We ran r2SCAN on AsMoSi62 [R3m] and found that its heat of formation is 0.0 eV atom⁻¹.
When AsBe2Br [Pna21] is calculated with r2SCAN+rVV10, the heat of formation is -0.4 eV atom⁻¹.
When O6V3Y [C2/m] is calculated with r2SCANh, the heat of formation is -3.1 eV atom⁻¹.
When Cl2Zr (phase not stated) is measured, the formation enthalpy is -502 kJ/mol, or -1.734 eV/atom (298.15 K). When 3R-Cl2Zr is calculated with HSE06+D3, the heat of formation is -1.9 eV atom⁻¹.
When Cu2Mo2O8Zn [R3] is calculated with r2SCAN, the heat of formation is -1.6 eV atom⁻¹.
When Be2Ru [P-62m] is calculated with r2SCAN, the heat of formation is 0.0 eV atom⁻¹.
We ran r2SCAN+rVV10 on Cs2O24Si4Sr3Te4 [R-3] and found that its heat of formation is -2.2 eV atom⁻¹.
When UPt7Hg2 [C2/m] is calculated with r2SCAN, the heat of formation is -0.4 eV atom⁻¹.
We ran r2SCAN on Cu2GaAlTe4 [I-4] and found that its heat of formation is -0.4 eV atom⁻¹.
Experiment gives O3S (P21/c) a formation enthalpy of -454.51 kJ/mol (beta). When O3S [P21/c] is calculated with r2SCAN+rVV10, the heat of formation is -1.2 eV atom⁻¹.
We ran r2SCAN on As2MgSi [Pna21] and found that its heat of formation is -0.4 eV atom⁻¹.
We ran r2SCAN on B6Ca2Co20Cu [Fm-3m] and found that its heat of formation is 0.0 eV atom⁻¹.